Calculations on a (011)-oriented surface of Co-Ni compound CoNi (Pmma) with r2SCAN meta-GGA yield a surface energy of 2.41 J/m2.

Calculations on the Cu2CdGeTe2Se2 (111) surface (C2) with r²SCAN+rVV10 (remark: may be polar) yield a surface energy of 0.55 J/m2.

Calculations on the (101) surface of MgZnSn2As4 (I-4) with r²SCAN+rVV10 yield a surface energy of 0.77 J/m2.

Calculations on the Sb3AsSe6 (01-15) surface (R3) with r2SCAN meta-GGA yield a surface energy of 0.20 J/m2.

With r2SCAN meta-GGA, we obtain for a (10-12)-oriented surface of Sc-Pd compound Sc5Pd3 (P63/mcm) a surface energy of 1.19 J/m2.

With r²SCAN+rVV10, we obtain for the (001) surface of CdC2N4H8S2Br2 (Pnma) a surface energy of 0.23 J/m2.

Calculations on a (100)-oriented surface of Co-Ni compound Co4Ni5 (I4/mmm) with r2SCAN meta-GGA yield a surface energy of 2.56 J/m2.

With r2SCAN meta-GGA, we obtain for a (111)-oriented surface of Pd-Cu-Ga compound Pd3Cu3Ga2 (Pmmm) a surface energy of 1.49 J/m2.

With r2SCAN meta-GGA, we obtain for the Ag2CuPO4 (101) surface (P1) a surface energy of 0.51 J/m2.

Calculations on a (110)-oriented surface of Nb4NiSi (niobium nickel silicide) (P4/mcc) (non-spin-polarized) with r2SCAN meta-GGA yield a surface energy of 2.73 J/m2.

Calculations on a (111)-oriented surface of Gd-Al compound Gd2Al3 (Fdd2) with r2SCAN meta-GGA yield a surface energy of 1.25 J/m2.

Calculations on a (11-20)-oriented surface of HgBiP (mercury bismuth phosphide) (P3m1) with r²SCAN+rVV10 yield a surface energy of 0.48 J/m2.

With r²SCAN+rVV10, we obtain for a (001)-oriented surface of KAlSb4 (potassium aluminum antimonide) (Pnma) a surface energy of 0.56 J/m2.

Calculations on the Ga2SiSe (210) surface (Pna21) with r2SCAN meta-GGA (remark: may be polar) yield a surface energy of 0.67 J/m2.

With r²SCAN+rVV10, we obtain for the (10-12) surface of TiBe2 (P6/mmm) a surface energy of 2.65 J/m2.

With r2SCAN meta-GGA, we obtain for the (210) surface of CuBe (Pm-3m) a surface energy of 2.17 J/m2.

With r²SCAN+rVV10, we obtain for the Cs5P2I2 (021) surface (Cmce) (remark: perhaps lowered by a distortion) a surface energy of 0.26 J/m2.

With r²SCAN+rVV10, we obtain for the (21-31) surface of Pd2BiSb (P-6m2) a surface energy of 1.01 J/m2.

Calculations on the Y2PI2 (0001) surface (R-3m) with r²SCAN+D4 yield a surface energy of 0.09 J/m2.

With r²SCAN+rVV10, we obtain for the (110) surface of HfB12 (Fm-3m) (remark: perhaps lowered by a distortion) a surface energy of 2.81 J/m2.

Calculations on the Pb15Tm8MgSb8O48 (011) surface (P1) with r2SCAN meta-GGA yield a surface energy of 0.85 J/m2.

Calculations on the Hg2Sb2O7 pyrochlore (331) surface with DFT (PBEsol) yield a surface energy of 1.28 J/m2.

With r2SCAN meta-GGA, we obtain for a (111)-oriented surface of LaAuZnP2 (lanthanum gold zinc phosphide) (Cm) a surface energy of 0.53 J/m2.

With r²SCAN+rVV10, we obtain for the α-CdSO4 (100) surface (Pmn21) a surface energy of 0.64 J/m2.

With r²SCAN+rVV10, we obtain for a (331)-oriented surface of Ta3Cr3N (tantalum chromium nitride) (Fd-3m) a surface energy of 3.21 J/m2.

With r2SCAN meta-GGA, we obtain for the MoSi2-type Hf2Cu (102) surface a surface energy of 2.10 J/m2.

With r2SCAN meta-GGA, we obtain for a (101)-oriented surface of Cu4ZrTe4 (copper zirconium telluride) (I-42m) (remark: may be polar) a surface energy of 0.52 J/m2.

With r2SCAN meta-GGA, we obtain for a (001)-oriented surface of Mn-Co-Ga compound Mn5Co6Ga (Immm) a surface energy of 2.19 J/m2.

Calculations on a (111)-oriented surface of Hf-Ta-Ga compound Hf3TaGa2 (Fmm2) with r2SCAN meta-GGA yield a surface energy of 2.10 J/m2.

With r²SCAN+rVV10, we obtain for the KAg2SbS4 (100) surface (I-42m) a surface energy of 0.32 J/m2.

With DFT (PBEsol), we obtain for the tetragonal Mo5Si3 (210) surface a surface energy of 2.77 J/m2.

With r2SCAN meta-GGA, we obtain for a (10-12)-oriented surface of LaCuSi (lanthanum copper silicide) (P63/mmc) a surface energy of 1.09 J/m2.